Computed values

In3GaSb2As2 (space group Amm2) by PET-MAD-S 1.6 (machine-learned potential) => modulus of rigidity (Hill average) 16.83 GPa, modulus of elasticity (Hill average) 45.07 GPa, highest zone-center phonon frequency of the computed cell 232.4 cm-1, excess enthalpy over a mechanical mixture of Amm2 In3GaAs4 and Amm2 In3GaSb4 3.590 meV atom⁻¹, ν_VRH 0.339, calculated Vickers hardness (empirical relation) 2.541 GPa
ZrCoSi (010) surface (space group #62), d_slab = 5.7 Å by DFT-r2SCAN => γ_surf 2.49 J m-2
MnFeIr2Co2Ga2 (space group #115) by PBEsol+DMFT => largest persistent d-electron local moment in the paramagnet 3.577 μB, largest instantaneous d-shell magnetic moment 3.743 μB
Sr2MgAu (110) surface (space group #123), d_slab = 8.1 Å by DFT-HSE06 => work function φ 2.57 eV
La3YGa4 (space group #123), neutral La on the Y site, 32-atom supercell, elemental reference states by DFT-r2SCAN => E_f 0.14 eV
CrP (chromium monophosphide) (space group #109), (100) facet, d_slab = 10.5 Å by WC (remark: doubtful: it includes the strain energy of another functional's geometry) => γ_surf 2.57 J m-2
La2SnSe5, (100) film, ca. 12 Å thick, in the ordered crystal's own setting, outermost Se sites occupied by Te by rev-vdW-DF2 => average DOS within approximately ±0.2 eV of the Fermi level 0.128 states/eV per atom
Cu2RhSe4 (space group #10), neutral N interstitial defect, 28-atom supercell, elemental reference states by DFT-PBEsol => E_f 2.49 eV